| compound | space group | case | theory | remark | result |
|---|---|---|---|---|---|
| cubic indium arsenide (InAs) | F-43m | hydrogen interstitial at an intrinsic-type stacking fault with (111) fault plane, charge state +1 | r²SCAN (VASP) | not checked against measurements; uncertain by about 0.005 eV from the potential step across the fault | minimum segregation energy over sites in the planar fault, for the side of the polar fault on which the defect has the lower energy, negative if bound to the fault -0.038 eV |
| hexagonal silicon carbide (SiC) | P6_3mc | Li_i at the (0001) quadruple Shockley-type stacking fault (4,4), polytype 4H, Zhdanov numbers along the outward normal of the Si face, net charge +1 | PBEsol on rescaled r²SCAN geometries (VASP) | not checked against measurements; uncertain by about 0.01 eV from the potential step across the fault | energy of segregation from the guest's lower-energy side of the polar fault to its preferred site within or next to the fault (negative when bound) 0.063 eV |
| single F-for-Si substitution in the terminating Co/Si plane of CoSi(100) | - | F does not stay on-site when relaxed | rev-vdW-DF2 | this method missed its lab check on pure metals | segregation energy relative to the equivalent site 4.4 Å below the surface (negative if this site is favored) -2.84 eV |
| cubic gallium antimonide (GaSb) | F-43m | Sb-site C at the (111) ISF, charge state -1 | PBEsol on r²SCAN geometries | not checked against measurements | dopant segregation energy at the site closest to the fault plane, taken from the side of the polar fault with the lower dopant energy, negative values meaning segregation is favored 0.073 eV; minimum segregation energy over sites near the planar fault, for the side of the polar fault on which the defect has the lower energy, negative if bound to the fault 0.028 eV |
| AlN | P63mc | Zr on Al's site at the I2 stacking fault on (0001), charge +1 | PBEsol on r²SCAN geometries | not checked against measurements | dopant segregation energy at the site closest to the fault plane, taken from the side of the polar fault with the lower dopant energy, negative values meaning segregation is favored 0.369 eV; minimum segregation energy over sites near the planar fault, for the side of the polar fault on which the defect has the lower energy, negative if bound to the fault 0.021 eV |
| cubic molybdenum (Mo) | Im-3m | boron interstitial at a coherent twin boundary (CTB) lying on (112) | r2SCAN | not checked against measurements; may not be converged with the cell's size | segregation energy at the lowest-energy site in the fault (negative = bound) -1.325 eV |
| cubic copper (Cu) | Fm-3m | aluminum at a substitutional copper site at the extrinsic stacking fault on the (111) plane | r2SCAN | not checked against measurements | ΔE_seg (site adjacent to the fault plane, nearest position, negative = segregation favored) -0.049 eV; E_seg at the most stable site near the fault, negative for binding -0.054 eV |
| cubic germanium (Ge) | Fd-3m | Ge-site Ga at the (111) ISF, charge state -1 | HSE06 on r²SCAN geometries (VASP) | not checked against measurements | ΔE_seg (site adjacent to the fault plane, nearest position, negative = segregation favored) 0.016 eV; E_seg at the most stable site near the fault, negative for binding 0.003 eV |
| hexagonal zirconium (Zr) | P6_3/mmc | titanium on a zirconium site at an I2-type (0001) stacking fault | RPBE on r²SCAN geometries | not checked against measurements | ΔE_seg (site adjacent to the fault plane, nearest position, negative = segregation favored) 0.000 eV; E_seg at the most stable site near the fault, negative for binding -0.022 eV |
| cubic ruthenium (Ru) | Fm-3m | Ca replacing Ru at the coherent twin interface with (111) twin plane | RPBE on r²SCAN geometries | not checked against measurements; the reference site may not be converged | ΔE_seg (site adjacent to the fault plane, nearest position, negative = segregation favored) 0.485 eV; E_seg at the most stable site near the fault, negative for binding -0.143 eV |
| GaAs | F-43m | Fe on Ga's site at the antiphase boundary on (110), after sliding sideways from the ideal structure, charge 0 | HSE06 on r²SCAN geometries | not checked against measurements; an electronic state is unsure; a structure wasn't relaxed in its final electronic state | ΔE_seg (site adjacent to the fault plane, nearest position, negative = segregation favored) 0.028 eV; E_seg at the most stable site near the fault, negative for binding -0.062 eV |
| GaN | F-43m | interstitial Cu at the intrinsic stacking fault on (111), charge +1 | r2SCAN | not checked against measurements | minimum segregation energy over sites in the planar fault, for the side of the polar fault on which the defect has the lower energy, negative if bound to the fault 0.179 eV; minimum segregation energy over sites near the planar fault, for the side of the polar fault on which the defect has the lower energy, negative if bound to the fault 0.009 eV |
| hexagonal osmium (Os) | P6_3/mmc | titanium on an osmium site at an I2-type (0001) stacking fault | RPBE on r²SCAN geometries | not checked against measurements | ΔE_seg (site adjacent to the fault plane, nearest position, negative = segregation favored) -0.288 eV |
| cubic ruthenium aluminide (RuAl) | Pm-3m | substitutional Ga on the Al sublattice at an anti-phase boundary on (112), 1/2[11-1] shift, after a sideways translation away from the ideal geometry | r2SCAN | not checked against measurements | ΔE_seg (site adjacent to the fault plane, nearest position, negative = segregation favored) -0.107 eV |
| cubic silicon (Si) | Fd-3m | Si-site Sn at the (111) ISF, charge state 0 | r²SCAN (VASP) | not checked against measurements | ΔE_seg (site adjacent to the fault plane, nearest position, negative = segregation favored) -0.071 eV; change in fault energy per 1% of sites, estimated for a dilute random solid solution -0.9 mJ/m² |
| cubic silver (Ag) | Fm-3m | Pb replacing Ag at the peak of the γ-surface path for a 1/6[11-2] displacement on (111) | PBEsol on r²SCAN geometries | not checked against measurements | ΔE_seg (site adjacent to the fault plane, nearest position, negative = segregation favored) -0.098 eV |